Simulation summary

Compound; Symmetry; System; Method; Remark; Result
PbLi2K2O4; C2/m, #12; neutral interstitial Li, periodic cell with 27 atoms; SCAN+rVV10; -; "calculated largest gap near EF 2.007 eV; calculated occupied-unoccupied gap 0.000 eV"
ordered Hf0.2Ti0.8S2; P-3m1, #164; neutral vacancy on the S sublattice (site 5 of 5), 45-atom supercell, elemental reference states; rVV10; -; energy of formation 3.73 eV
MoSSe; P3m1, #156; Bi on the Se site (site 3 of 3), sublattice concentration 1/12; PET-OMat-S+D3(BJ) (machine-learned potential); -; substitutional energy 1.62 eV
L12 Pt3Cr; -; (3 1 1) slab, 3.5 Å slab; PBEsol+DMFT; -; "largest screened d-shell local moment in the paramagnetic phase 4.101 Bohr magnetons; largest equal-time local magnetic moment of any d shell 4.228 Bohr magnetons"
Al4TaSc; F-43m, #216; neutral vacancy on the Ta sublattice, periodic cell with 24 atoms; r²SCAN+rVV10; doubtful; DOS within ~0.4 eV of EF 0.248 states/eV per atom
Hg4SSe3; P3m1; -; rSCAN; -; calculated occupied-unoccupied gap 0.000 eV
TlBO3; R-3c, #167; -; MACE-MPA-0 (machine-learned potential); -; bulk modulus 106 GPa
Sn2RhHf6; P-62m, #189; neutral Hf on the Sn site, 27-atom supercell, elemental reference states; r²SCAN; -; energy of formation 1.50 eV
VNb4C2N3; P3m1, #156; Co on the vanadium site, sublattice concentration 1/4; DFT-LDA; doubtful; M_tot per cell 0.165 Bohr magnetons
Mo3NbAs6; Cm, #8; neutral Nb on the As site (site 6 of 6), periodic cell with 30 atoms; HISS; -; DOS within ~0.4 eV of EF 0.330 states/eV per atom
Ga3Ni4Sc4Si; P2/m, #10; -; GGA-PBEsol; -; bulk modulus 134 GPa
Ni6Pt2Co3Fe; Immm, #71; -; PET-OMat-S (machine-learned potential); -; bulk modulus 182 GPa
Sc2Ca2Sb2P; I4/mmm, #139; (1 0 0) slab, 4.8 Å slab; GGA-PBEsol; -; γ_surf 0.67 J m-2
Ta2W4Mo; Cm; (010) surface, 6.7 Å film; PET-OMat-S (machine-learned potential); -; γ_surf 2.98 J m-2
Co4Al13; Pnnm; Hg substituting for Al (site 8 of 15), 1 in 78; DFT-LDA; doubtful: it includes the strain energy of another functional's geometry; substitutional energy 1.00 eV
VNbO4; I41/a; (001) surface, 12.6 Å film; r²SCAN+D3(BJ)-ATM; -; magnetic moment 0.33 μB/atom